At the r2SCAN+rVV10 level, CuSe4Tl2V in C2/c shows a mass per unit volume of 6.69 g/cm3 and a cohesive energy per atom of 3.68 eV per atom. According to r2SCAN, FeIr2La2 in Cmce has a mass per unit volume of 10.96 g/cm3, a cohesive energy per atom of 5.96 eV per atom and a density of states at the Fermi level of 0.685 per eV per atom. At the r2SCAN level, B12C12Li11 in P-31m shows a mass per unit volume of 2.13 g/cm3, a decomposition energy (negative if stable) of 29 meV per atom, a cohesive energy per atom of 5.62 eV per atom and a density of states at the Fermi level of 0.17 per eV per atom. At the r2SCAN level, CdKPt4Si2 in I-42m shows a mass per unit volume of 8.38 g/cm3, a cohesive energy per atom of 4.64 eV per atom and a density of states at the Fermi level of 0.247 per eV per atom. According to r2SCAN+rVV10, Zr2C in R-3m has a mass per unit volume of 6.26 g/cm3, a decomposition energy (negative if stable) of 24 meV per atom, a cohesive energy per atom of 7.29 eV per atom and a density of states at the Fermi level of 0.53 per eV per atom. According to r2SCAN, magnesium metavanadate (MgV2O6) in P-3 has a mass per unit volume of 3.97 g/cm3, a decomposition energy (negative if stable) of 29 meV per atom and a cohesive energy per atom of 5.77 eV per atom. According to r2SCAN+rVV10, ordered Cs2NiTe2.5S0.5 in C2 has a mass per unit volume of 4.75 g/cm3, a decomposition energy (negative if stable) of 94 meV per atom and a cohesive energy per atom of 3.15 eV per atom. According to r2SCAN+rVV10, As3CsTh2 in P63/mmc has a mass per unit volume of 6.98 g/cm3, a decomposition energy (negative if stable) of 3 meV per atom and a cohesive energy per atom of 5.10 eV per atom. According to r2SCAN+rVV10, K6Se10YZr4 in R-3m has a mass per unit volume of 4.29 g/cm3, a decomposition energy (negative if stable) of 70 meV per atom, a cohesive energy per atom of 4.47 eV per atom and a density of states at the Fermi level of 0.43 per eV per atom. According to r2SCAN, Fe2GaAlB2 in Pmm2 has a mass per unit volume of 5.94 g/cm3, a decomposition energy (negative if stable) of 125 meV per atom, a cohesive energy per atom of 4.83 eV per atom and a density of states at the Fermi level of 0.33 per eV per atom. At the r2SCAN level, Ni3Sc2Si in P63/mmc shows a mass per unit volume of 5.99 g/cm3, a decomposition energy (negative if stable) of -37 meV per atom, a cohesive energy per atom of 5.17 eV per atom and a density of states at the Fermi level of 0.45 per eV per atom. According to r2SCAN, Zr4VMoC2N2 in Pmma has a mass per unit volume of 7.13 g/cm3, a decomposition energy (negative if stable) of 42 meV per atom, a cohesive energy per atom of 7.00 eV per atom and a density of states at the Fermi level of 0.29 per eV per atom.